| Crystal | Case | Method | Remark | Thermodynamic threshold energy at 0 K [eV] |
|---|---|---|---|---|
| gas-phase dissociative ionization e⁻ + Ru(PhEt)(C4H6) → Ru(C4H6) + PhEt⁺ + 2 e⁻ | PhEt: ethylbenzene, ligand: butadiene | r2SCAN-D4//ωB97X-D3(BJ) | not checked against measurements | 11.61 |